Computed values

Crystal & Space group & System & Method & Mean atomic volume [Å3/atom] \\
\hline
Sc$_2$InGa$_2$N$_5$ & No. 166 & - & DFT (LDA) & 10 \\
Nb$_2$AsP$_3$ & No. 8 & -1.5% strain applied along the [001] axis & DFT-PBEsol & 16 \\